DFT results

Mo4SeTe7 [Pm], neutral Te vacancy (site 7 of 7), 24-atom cell, from the pure elements; PBEsol (remark: doubtful: it includes the strain energy of another functional's geometry); defect formation energy: 3.1 eV
Sn2GeSiO8 [C2], neutral Si-on-Sn antisite, 24-atom cell, from the pure elements; MACE-MPA-0 (machine-learned potential); defect formation energy: -4.3 eV
ordered W0.5Mo0.5Te2 [P-6m2, #187], point defect Mo_i×, 24-atom cell, chemical potentials of the pure elements; LDA (remark: doubtful: it includes the strain energy of another functional's geometry); defect formation energy: 2.4 eV
B3N2P [P3m1], neutral P vacancy, 24-atom cell, from the pure elements; r2SCAN; defect formation energy: 2.5 eV